Calculated properties

Formula  Symmetry  Case  Functional  Atomic magnetic moment of sodium [μ_B]  Ω_rel [Å³]  Minimum Na-Al distance [Å]  Minimum Na-V distance [Å]
V2AlC  #194  Na at an interstitial site (Na_i)  r2SCAN  0  19.4  2.19  2.48